First-principles data

Formula, Symmetry, Case, Functional, Result
GeSi2O6, C2, -0.75% biaxial strain in the (001) plane, DFT-PBE, longest distance from Si to its first shell of neighbours 1.637 Å; strain normal to the (001) plane 0.276 %
Si, C2/m, +3.6% uniaxial strain along [100], DFT-PBEsol, longest distance from Si to its first shell of neighbours 2.441 Å; mean transverse strain -0.761 %
monoclinic GeSiCSn, Cm, +1% uniaxial strain along [001], DFT-PBE, longest distance from Si to its first shell of neighbours 1.866 Å
orthorhombic Hf2TiSiO8, Cmm2, +2% biaxial strain in the (100) plane, DFT-PBE, longest distance from Si to its first shell of neighbours 1.986 Å; strain normal to the (100) plane -0.649 %
Sn4GeSi3, Pm, -2% uniaxial strain along [010], DFT-PBE, longest distance from Si to its first shell of neighbours 2.741 Å; mean transverse strain 0.542 %
orthorhombic TiNbSi2, Cmmm, -, DFT-PBEsol, longest distance from Si to its first shell of neighbours 2.957 Å
FeB-type TiSi, Pnma, +0.8% biaxial strain in the (010) plane, DFT-PBEsol, longest distance from Si to its first shell of neighbours 2.763 Å; strain normal to the (010) plane -0.556 %
monoclinic RuNiSi2, P2_1, +0.8% biaxial strain in the (100) plane, DFT (LDA), longest distance from Si to its first shell of neighbours 2.926 Å; strain normal to the (100) plane -0.734 %
orthorhombic GeSiO4, Cmmm, -2% uniaxial strain along [100], DFT-PBEsol, longest distance from Si to its first shell of neighbours 1.809 Å; mean transverse strain 0.283 %
orthorhombic Ti2SiGe, Pmmm, -, DFT-PBEsol, longest distance from Si to its first shell of neighbours 2.877 Å
monoclinic Ti3IrSi4, Pm, -1% uniaxial strain along [001], DFT-PBEsol, longest distance from Si to its first shell of neighbours 2.712 Å; mean transverse strain 0.331 %
SnGeSi2O8, C2, -1% biaxial strain in the (010) plane, DFT (r2SCAN), longest distance from Si to its first shell of neighbours 1.627 Å; strain normal to the (010) plane 0.435 %
monoclinic ZnSiSe3, Cm, at 1 GPa, rVV10, longest distance from Si to its first shell of neighbours 2.531 Å; change in volume -3.749 %
orthorhombic SnGe2SiO8, Cmmm, -0.5% uniaxial strain along [100], DFT-PBEsol, longest distance from Si to its first shell of neighbours 1.882 Å; mean transverse strain 0.064 %
monoclinic PbSi3C2Ge2, Cm, -0.5% biaxial strain in the (001) plane, DFT-PBEsol, longest distance from Si to its first shell of neighbours 1.944 Å; strain normal to the (001) plane 0.273 %
Pt2Ni2GeSi3, Pm, +1% biaxial strain in the (010) plane, DFT-PBE, longest distance from Si to its first shell of neighbours 2.723 Å; strain normal to the (010) plane -1.210 %
orthorhombic Pt5PdGe2Si, Amm2, at 3 GPa, DFT (r2SCAN), longest distance from Si to its first shell of neighbours 2.538 Å; change in volume -1.414 %
monoclinic W2GeSi3, Pm, +3% uniaxial strain along [001], DFT (r2SCAN), longest distance from Si to its first shell of neighbours 2.787 Å; mean transverse strain -0.422 %
orthorhombic GeSi3O8, Cmmm, -, DFT-PBEsol, longest distance from Si to its first shell of neighbours 1.846 Å
monoclinic SiGe, Pm, -1% uniaxial strain along [001], DFT-PBEsol, longest distance from Si to its first shell of neighbours 2.415 Å; mean transverse strain 0.215 %
orthorhombic LaPt2GeSi, Pmm2, +4.5% biaxial strain in the (100) plane, DFT-PBEsol, longest distance from Si to its first shell of neighbours 2.586 Å; strain normal to the (100) plane -4.345 %
X1-Lu2SiO5, -, -0.75% biaxial strain in the (001) plane, DFT-PBE, longest distance from Si to its first shell of neighbours 1.677 Å; strain normal to the (001) plane 0.678 %
HfTiSi2, Cmmm, at 10 GPa, DFT-PBEsol, longest distance from Si to its first shell of neighbours 2.894 Å; change in volume -6.359 %
orthorhombic TiVSi4, Amm2, -, DFT-PBE, longest distance from Si to its first shell of neighbours 3.040 Å
Ti2IrPdSi4, Pm, +3% biaxial strain in the (001) plane, DFT (r2SCAN), longest distance from Si to its first shell of neighbours 2.834 Å; strain normal to the (001) plane -4.102 %
orthorhombic HfSiO4, Cmmm, -, DFT-PBEsol, longest distance from Si to its first shell of neighbours 1.877 Å
TiSiO4, Pnc2, -3% biaxial strain in the (001) plane, DFT-PBE, longest distance from Si to its first shell of neighbours 1.920 Å; strain normal to the (001) plane 2.807 %
orthorhombic Si7C, Amm2, -3.6% biaxial strain in the (001) plane, DFT (r2SCAN), longest distance from Si to its first shell of neighbours 2.359 Å; strain normal to the (001) plane 2.573 %
monoclinic TaNbMoSi6, P2, -1% uniaxial strain along [001], DFT-PBEsol, longest distance from Si to its first shell of neighbours 3.283 Å; mean transverse strain 0.178 %
orthorhombic Ge4Si, Imma, +3% biaxial strain in the (001) plane, DFT-PBEsol, longest distance from Si to its first shell of neighbours 2.444 Å; strain normal to the (001) plane -2.397 %
monoclinic Mn2SiTeO7, Cm, -0.8% biaxial strain in the (001) plane, DFT-PBEsol, longest distance from Si to its first shell of neighbours 1.865 Å; strain normal to the (001) plane 0.406 %
orthorhombic MgSnSiO5, Amm2, +0.8% uniaxial strain along [001], DFT (r2SCAN), longest distance from Si to its first shell of neighbours 1.917 Å; mean transverse strain -0.293 %